DFT results

formula	symmetry	method	result
Ca2TiNi3As4	P-4m2	r²SCAN	size of the Ti NMR quadrupolar coupling C_Q 5.34 MHz; Ti NQR frequency ν_NQR (highest line) 1.14 MHz
Yb4Mg3H14	P-62m	r2SCAN shifted to the HSE06 gap	n(0) 2.41; optical permittivity ε_opt 5.81; 589 nm refractive index 2.89; birefringence in the long-wavelength limit 0.011; double refraction for 589 nm light 0.041; photon energy at which the direct absorption coefficient reaches 1 μm⁻¹ 2.39 eV